Calculated properties

Sc4ZrAg5 (P4/mmm) was studied in rev-vdW-DF2 (remark: doubtful: it includes the strain energy of another functional's geometry), where its ΔH_f equals -0.24 eV/atom.
TiCrCl5 (No. 71) was studied in PBEsol, where its magnetic moment equals 0.71 μB/atom.
Pd5Si (Cmmm) was studied in PET-MAD-S 1.6 (machine-learned potential), where its mean atomic volume equals 14.8 Å³/atom.
Within r²SCAN, PuSi3 (No. 123) is found to have an elastic constant C33 of 205.6 GPa, an elastic constant C44 of 91.33 GPa, a highest zone-center phonon frequency of the computed cell of 302.8 cm⁻¹, a maximum spin magnetic moment on a single atom of 4.799 μ_B, a Poisson's ratio (Voigt–Reuss–Hill average) of 0.177 and a polycrystalline longitudinal elastic wave velocity v_l of 5.025 km s⁻¹.